Q: What does WC give for Ba4SbAs (space group Cmcm) (remark: doubtful: it includes the strain energy of another functional's geometry)?
A: The formation enthalpy is -1.0 eV/atom.

Q: What does HSE give for GaAlSe3 (space group Cc)?
A: The formation enthalpy is -0.9 eV/atom.

Q: What does r²SCAN+D3(BJ) give for Pt3SnTe8 (space group C2/m)?
A: The formation enthalpy is -0.4 eV/atom.

Task: estimate the MACE-MPA-0+D3(BJ) (machine-learned potential) result for PbNiScLi (space group F-43m).
Answer: formation enthalpy -0.5 eV/atom